Calculations on Ru<sub>3</sub>B<sub>2</sub> (No. 189) with DFT-r2SCAN yield a magnetic moment of 0.00 μB/atom.